Simulation summary

When W at the Σ3 (111)[1-10] symmetric tilt grain boundary (coherent twin) in fcc Cu (substituting for Cu, 1.51 solute atoms per nm²) is calculated with DFT-r2SCAN (remark: the solute's site lies off the boundary plane), the min. W-Cu interatomic distance, d_min is 2.56 Å, the net atomic charge of the W solute from Bader analysis is 0.59 e and the extra boundary-normal displacement of the grains compared with the clean boundary (positive = expansion) is 0.04 Å.